| crystal | space group | functional | density of states effective mass for electrons [m_e] | conduction band effective density of states N$_c$ at 300 K [cm⁻³] | energy difference between the first and second conduction bands [eV] | hole effective mass [m_e] | density-of-states mass m$_d$* for holes [m_e] | N$_v$ at 300 K [cm⁻³] |
|---|---|---|---|---|---|---|---|---|
| C7H6ClFN2S | P-1 | r²SCAN+rVV10 | 5.8 | 3.5e+20 | 0.10 | 7.4 | 10 | 8.3e+20 |